DFT results

Ag2GaBS4 in I-4 by r2SCAN => root-mean-square displacement of Ag along one axis at 0 K 0.052 angstrom, root-mean-square displacement of Ga along one axis at 0 K 0.043 angstrom, root-mean-square displacement of B along one axis at 0 K 0.060 angstrom, root-mean-square displacement of S along one axis at 0 K 0.050 angstrom